First-principles data

We ran hybrid DFT (HSE06) on IrAlO₄ [Pmmm, orthorhombic] (Pmmm site ordering, fraction of unlike pairs = 0%) (remark: doubtful: it includes the strain energy of another functional's geometry) and found that its energy per atom referenced to the I41md atomic arrangement is 120.9 meV atom⁻¹.
We ran DFT (r2SCAN) on WSiO₄ [Pmmm, orthorhombic] (Pmm2 site ordering, fraction of unlike pairs = 50%) (remark: doubtful: a label or description may not fit the structure that was computed) and found that its energy per atom referenced to the I41md atomic arrangement is -0.958 meV atom⁻¹.
We ran hybrid DFT (HSE06) on TiIrO₄ [Cmmm, orthorhombic] (remark: doubtful: it includes the strain energy of another functional's geometry) and found that its energy per atom referenced to the I41md atomic arrangement is 2.741 meV atom⁻¹.
When ZrSnO₄ [P4̄2₁m, tetragonal] is calculated with rigid-ion Morse (force field), the energy per atom referenced to the I41md atomic arrangement is -1.760 meV atom⁻¹.
When Zr₄NO [Cmmm, orthorhombic] is calculated with MS-B86bl (remark: doubtful: it includes the strain energy of another functional's geometry), the energy per atom referenced to the I41md atomic arrangement is -5.274 meV atom⁻¹.